First-principles data

HfZr3O8 (space group I-42m), -2.4% biaxial strain in the (001) plane; SevenNet-0 (machine-learned potential); E(ε) − E(0) 21.22 meV/atom; average of the two in-plane principal stresses (tension taken as positive) -12.35 GPa
tetragonal BaFe2As2 (space group I4/mmm), P = 20 GPa; LDA+SOC; N(E) within ~0.2 eV of EF 0.491 states/eV per atom
Fe4Co3Pt (space group Cmmm), +2% uniaxial strain along [010]; WC; N(E) within ~0.2 eV of EF 1.004 states/eV per atom; spin polarisation near the Fermi level -68.83 %; maximum local spin moment 2.822 Bohr magnetons
YIn2Cu3O6 (space group C2/m), +1.2% uniaxial strain along [001]; PET-OMAD-S (machine-learned potential); volume 14.1 Å³/atom